Computed values

We ran r²SCAN on a (101̄1)-oriented trigonal Ta₆CN₂ surface (P3̄1m) and found that its surface formation energy is 3.01 J/m2.